1. AuCu2Y3 in P4/mmm, No. 123: LDA average DOS within approximately ±0.4 eV of the Fermi level 0.725 states/eV per atom
2. NiPt5Fe4 in P4/mmm, No. 123: PBEsol transverse sound velocity vt of the polycrystalline aggregate 2.617 km/s, Debye temperature ΘD from the average sound velocity 367.4 K